We ran DFT (PBEsol) on ZrSi<sub>4</sub>C<sub>3</sub>Ge<sub>2</sub> (P3m1) and found that its formation energy is 0.0 eV atom⁻¹.
We ran DFT (PBEsol) on Sn<sub>2</sub>Cu<sub>2</sub>AuAg<sub>3</sub> (Pm) and found that its calculated E<sub>gap</sub> is 0.0 eV.
We ran DFT (PBE) on Fe<sub>4</sub>ScY (F-43m) and found that its magnetization M is 1.0 μB per atom.
When RbKCu2 (Fm-3m) (at 2 GPa) is calculated with AM05, the atomic volume is 28 Å^3/atom.